Simulation summary

According to ωB97X-D3(BJ), gaseous MnCp(CO)(PH3)⁺ (sextet, cation of: carbonyl(cyclopentadienyl)(phosphine)manganese) (remark: a ground state's spin is unsure) has a minimum center–ligand bond length r(Mn–C) of 2.305 Å, a maximum Mn–C distance (central atom to ligand) of 2.406 Å, a r(Mn-P) of 2.530 Å, a C–Mn–Cp bond angle of 119 °, a θ(C–Mn–P) of 103 ° and a Cp(centroid)–Mn–P of 138 °.